We ran DFT-PBEsol on MoRu₃Si₃Zr₂ (Amm2) and found that its near-Fermi-level density of states (DOS, window half-width ≈ 0.2 eV) is 0.582 states/eV per atom.